Simulation summary

Crystal  Space group  Functional  Magnetic moment [μB/atom]
K4CoP2  R-3m  PBEsol  0.3